DFT results

Compound  Case  Method  Remark  Segregation energy from its most stable site in bulk NiAl (negative if bound) [eV]
interstitial C solute at the asymmetric Σ75 CSL boundary (3 -4 0)/(2 -11 10) (misorientation angle 52.2°) in CsCl-structure NiAl  site at rank 56 of 108 in descending stability according to a machine-learned interatomic potential, solute atoms per area 0.81 nm⁻²  PBEsol  not checked against measurements  -0.82